First-principles data

(101) surface of α-cristobalite SiO2 with 4.9 Q³ silanols per nm², reaction O-WF4(OH)* + H2O → O-WF3(OH)2* + HF (co-reactant's ligand exchange; following O-H* + WF6 → O-WF5* + HF and then O-WF5* + H2O → O-WF4(OH)* + HF; the grafted W is bonded to one O of the surface), 1.63 nm² cell by transition-state theory on RPBE//r2SCAN+rVV10 (remark: r2SCAN+rVV10 missed its lab check on barriers) → log10 of the first-order rate constant in s⁻¹ for barrier crossing from the adsorbed state at 300 °C 1.3, log10 of the first-order rate constant in s⁻¹ for barrier crossing from the adsorbed state at 400 °C 3.0